Crystal, Case, Theory, Remark, E_f [eV]
spinel Ni2GeO4, "neutral H interstitial (H(i)), 28-atom cell, chemical potentials of the pure elements", r²SCAN+rVV10, doubtful: it includes the strain energy of another functional's geometry, 2.14